DFT results

A two-dimensional (2D) nanosheet of WMoS4 (-0.5% in-plane biaxial strain) was studied in r²SCAN, where its CBM effective mass equals 0.39 m0.

AgCu3OS in #160 was studied in PBE+U+D3, where its CBM effective mass equals 1.07 m0.

HfZr3Se8 in #38 was studied in r²SCAN, where its CBM effective mass equals 0.61 m0.

Within GGA-PBE, ScInO3 in #161 is found to have a CBM effective mass of 0.40 m0.